Task: estimate the r²SCAN result for hexagonal zirconium gallium antimonide (Zr$_5$GaSb$_3$) (space group P6$_3$/mcm).
Answer: real part of the relative permittivity at 633 nm -0.33 and ε″(633 nm) 19

Q: What does r²SCAN give for orthorhombic intermetallic Ti$_2$Cu$_3$Ga$_3$ (space group Pmmm)?
A: The real part of the relative permittivity at 633 nm is 3.7 and the ε″(633 nm) is 13.

Q: What does r²SCAN give for tetragonal intermetallic Sc$_4$MgCo$_3$ (space group P4/mmm)?
A: The real part of the relative permittivity at 633 nm is 4.5 and the ε″(633 nm) is 16.

Task: estimate the r²SCAN result for Ti2Pt2Cu2InAl (space group P-4m2).
Answer: real part of the relative permittivity at 633 nm 3.2 and ε″(633 nm) 19